## hydrogen-passivated silicon (001) 2×1 surface having SB steps with rebonded edge atoms, reaction SiCl4(g) + H* → SiCl3* + HCl(g) (exchange with a surface group; the two bonds swap partners) at a surface Si atom that is rebonded to a step, 4.73 nm² cell
r2SCAN+rVV10 results
remark: not checked against measurements; a lower path may exist
activation energy from the adsorbed state: 2.01 eV
transition-state energy relative to the separated reactants: 1.64 eV
backward barrier from the adsorbed products: 1.50 eV
maximum uphill energy along the full pathway through desorption, from any state to any later one: 2.01 eV

## α-cristobalite SiO2(101) with single silanols (one OH per surface Si) at 4.9 per nm², reaction O-H* + Hf(MeCp)2Me(OMe) → O-Hf(MeCp)2(OMe)* + CH4 (first ligand exchange), 1.63 nm² cell
RPBE//r2SCAN+rVV10 results
remark: r2SCAN+rVV10 missed its lab check on barriers; a higher saddle may lie on the way
activation energy from the adsorbed state: 0.94 eV
transition-state energy relative to the separated reactants: 1.21 eV
backward barrier from the adsorbed products: 2.29 eV
maximum uphill energy along the full pathway through desorption, from any state to any later one: 1.21 eV